Computed values

At the r2SCAN+rVV10 level, an α-Ti2Se(100)/fcc copper(110) junction, fit 3 shows a work of separation of 2.82 J/m², a shortest distance across of 2.24 Å and a contact potential of -0.829 eV.
At the r2SCAN+rVV10 level, a cubic calcium oxide (100)/tetragonal copper gallium telluride (110) junction shows a work of separation of 0.427 J/m², a shortest distance across of 1.86 Å and an interface dipole of -1.44 eV.